First-principles data

Formula & Case & Theory & Remark & Result \\
\hline
amorphous InGaZnO$_{4}$ generated with a cooling rate of 3 K/ps & hydroxyl's O at interstitial H (charge +1) & LAK with a full core hole on r²SCAN geometries & such values missed their lab check; a learned potential made the glass; some sites include a lasting rearrangement of the glass & ⟨E$_{onset}$⟩ of the O K edge (mean of 33 sites, σ$_{abs}$ = 0.25 Mb, broadening 1 eV, aligned to exp. ZnO peak) 533.53 eV; photon energy at which the O K-edge absorption cross-section rises to 0.25 Mb (lowest of 33 sites, 1 eV broadening, calibrated on the experimental ZnO peak) 532.86 eV; O K-edge onset (σ = 0.25 Mb, 1 eV broadening, calibrated to expt. ZnO peak, max. of 33 sites) 534.14 eV; standard deviation (1σ) of the O K-edge absorption onset over 33 sites 0.35 eV; mean O K-edge NEXAFS onset of the 3 sites having 2 In as bonded neighbours (threshold of 0.25 Mb, spectra broadened by 1 eV and calibrated to the experimental peak of ZnO) 533.29 eV; O K-edge absorption onset averaged over the 5 sites bonded to 2 In and 1 Zn (0.25 Mb threshold, 1 eV broadening, calibrated to the measured ZnO peak) 533.42 eV \\
non-crystalline Ga-Zn oxide of metal composition Ga:Zn = 1:1 & O atom (neighbours Ga at 1.82 Å (which has 4 O), Ga at 1.94 Å (3 O), Ga at 1.96 Å (5 O); 2.8 Å from the defect) at an O vacancy (charge 0; the missing O was bonded to 3 Ga; nearest metals Ga at 1.5 Å, Ga at 1.7 Å, Ga at 2.7 Å, Zn at 3.1 Å and Zn at 3.2 Å), 1 eV broadening applied, energy calibrant: measured ZnO peak & r²SCAN with half a core hole & such values missed their lab check; a learned potential made the glass & O K-edge absorption threshold (taken at a cross-section of 0.25 Mb) 532.61 eV; center of mass of the O K-edge XAS spectrum between 528 and 548 eV 539.09 eV; energy of the 1st of 3 peaks in the oxygen K-edge X-ray absorption spectrum 535.9 eV; E$_{peak}$ (O K-edge XAS, 2nd of 3 peaks) 540.2 eV; position of the 3rd of 3 oxygen K-edge X-ray absorption peaks 546.7 eV \\
non-crystalline Ga-Zn oxide of metal composition Ga:Zn = 1:5 & O atom (neighbours Ga at 1.88 Å (which has 4 O), Zn at 1.97 Å (4 O), Zn at 2.01 Å (3 O), Zn at 2.03 Å (4 O); 3.19 Å from the defect) at an O vacancy (charge +2; the missing O was bonded to 2 Ga and 1 Zn; nearest metals Zn at 2.3 Å, Ga at 2.9 Å, Ga at 2.9 Å, Zn at 3.0 Å and Zn at 3.2 Å), 1 eV broadening applied, energy calibrant: measured ZnO peak & LAK with a full core hole on r²SCAN geometries & such values missed their lab check; a learned potential made the glass; includes a lasting rearrangement of the glass & O K-edge absorption threshold (taken at a cross-section of 0.25 Mb) 532.21 eV; center of mass of the O K-edge XAS spectrum between 528 and 548 eV 538.69 eV; energy of the 1st of 3 peaks in the oxygen K-edge X-ray absorption spectrum 533.8 eV; E$_{peak}$ (O K-edge XAS, 2nd of 3 peaks) 538.3 eV; position of the 3rd of 3 oxygen K-edge X-ray absorption peaks 540.7 eV \\
non-crystalline In-Ga oxide of metal composition In:Ga = 1:2 & O atom (neighbours Ga at 1.89 Å (which has 5 O), Ga at 1.91 Å (5 O), In at 2.20 Å (6 O)), non-defective cell, melt-quench realization 3, spectrum broadened by 1 eV, photon energies calibrated using the experimental ZnO peak & r²SCAN with a full core hole & such values missed their lab check; a learned potential made the glass & O K-edge absorption threshold (taken at a cross-section of 0.25 Mb) 532.30 eV; center of mass of the O K-edge XAS spectrum between 528 and 548 eV 538.83 eV; energy of the 1st of 4 peaks in the oxygen K-edge X-ray absorption spectrum 533.9 eV; E$_{peak}$ (O K-edge XAS, 2nd of 4 peaks) 537.2 eV; position of the 3rd of 4 oxygen K-edge X-ray absorption peaks 539.7 eV; O K-edge NEXAFS peak position (4th of 4) 546.5 eV \\
non-crystalline Ga-Zn oxide of metal composition Ga:Zn = 5:1 & O atom (neighbours Ga at 1.81 Å (which has 4 O), Ga at 1.83 Å (4 O), Zn at 2.27 Å (5 O)), non-defective cell, melt-quench realization 7, spectrum broadened by 1 eV, photon energies calibrated using the experimental ZnO peak & LAK with a full core hole on r²SCAN geometries & such values missed their lab check; a learned potential made the glass & O K-edge absorption threshold (taken at a cross-section of 0.25 Mb) 532.09 eV; center of mass of the O K-edge XAS spectrum between 528 and 548 eV 538.26 eV; energy of the 1st of 2 peaks in the oxygen K-edge X-ray absorption spectrum 534.9 eV; E$_{peak}$ (O K-edge XAS, 2nd of 2 peaks) 536.7 eV \\
a-InGaZnO (In:Ga:Zn = 2:1:3) & O atom (neighbours Ga at 1.88 Å (which has 4 O), Zn at 2.00 Å (4 O), In at 2.14 Å (5 O), In at 2.38 Å (6 O)), non-defective cell, melt-quench realization 7, spectrum broadened by 1 eV, photon energies calibrated using the experimental ZnO peak & r²SCAN with half a core hole & such values missed their lab check; a learned potential made the glass & O K-edge absorption threshold (taken at a cross-section of 0.25 Mb) 532.06 eV; center of mass of the O K-edge XAS spectrum between 528 and 548 eV 538.58 eV; energy of the sole O K-edge XANES peak 537.3 eV \\
non-crystalline In-Ga oxide of metal composition In:Ga = 1:5 & O atom (neighbours Ga at 1.86 Å (which has 5 O), Ga at 1.87 Å (4 O), In at 2.22 Å (6 O)), non-defective cell, melt-quench realization 6, spectrum broadened by 1 eV, photon energies calibrated using the experimental ZnO peak & r²SCAN with a full core hole & such values missed their lab check; a learned potential made the glass & O K-edge absorption threshold (taken at a cross-section of 0.25 Mb) 532.69 eV; center of mass of the O K-edge XAS spectrum between 528 and 548 eV 538.67 eV; energy of the 1st of 3 peaks in the oxygen K-edge X-ray absorption spectrum 534.5 eV; E$_{peak}$ (O K-edge XAS, 2nd of 3 peaks) 537.9 eV; position of the 3rd of 3 oxygen K-edge X-ray absorption peaks 545.2 eV \\